Computed values

formula & method & shortest distance across [Å] & interface dipole [eV] \\
\hline
P63/mmc Hf(10-10) on C2/c Y2SiO5(20-1) & r²SCAN+rVV10 & 2.06 & 1.41 \\